{"compound": "IrAl", "space_group": "Pm-3m", "system": "N trapped at a vacancy of Ir, N next to 4 Al and 1 Ir", "method": "r2SCAN", "remark": "the real crystal is probably full of vacancies, unlike this ideal one", "vibrational energy ħω of N in the fixed host (lowest of three modes) [meV]": 69, "vibrational energy ħω of N in the fixed host (middle of three modes) [meV]": 72, "vibrational energy ħω of N in the fixed host (highest of three modes) [meV]": 72}
{"compound": "CuAl2", "space_group": "I4/mcm", "system": "interstitial N, most stable site, N next to 4 Al", "method": "r2SCAN", "vibrational energy ħω of N in the fixed host (lowest of three modes) [meV]": 68, "vibrational energy ħω of N in the fixed host (middle of three modes) [meV]": 68, "vibrational energy ħω of N in the fixed host (highest of three modes) [meV]": 74}
{"compound": "IrSi", "space_group": "Pnma", "system": "interstitial N, most stable site, N next to 1 Si and 3 Ir", "method": "r2SCAN", "vibrational energy ħω of N in the fixed host (lowest of three modes) [meV]": 65, "vibrational energy ħω of N in the fixed host (middle of three modes) [meV]": 80, "vibrational energy ħω of N in the fixed host (highest of three modes) [meV]": 96}
{"compound": "V", "space_group": "Im-3m", "system": "N migration by the interstitial mechanism, at the highest saddle for diffusion in three dimensions, N next to 4 V", "method": "r2SCAN", "remark": "run without spin, though r2SCAN would give the crystal moments", "vibrational energy ħω of N in the fixed host (lower of two modes across the path) [meV]": 73, "vibrational energy ħω of N in the fixed host (higher of two modes across the path) [meV]": 73}